HSE06 run on ordered NiTe₀.₂₅S₀.₇₅ (space group #6), +1.5% [100] uniaxial strain finished: calculated band gap = 0.0 eV
PBEsol run on Ir1 Rh3 (space group #47) finished: calculated band gap = 0.0 eV
evGW0@r2SCAN run on RbPbTlBr6 (space group P312), -0.75% biaxial strain in the (11-20) plane finished: calculated band gap = 3.6 eV
LAK run on α-PbO2-type GeO2 (space group Pbcn), +1.5% biaxial strain in the (001) plane, other dimensions held finished: calculated band gap = 2.6 eV; vs experiment: unstrained GeO2 (amorphous): optical gap 5.63 eV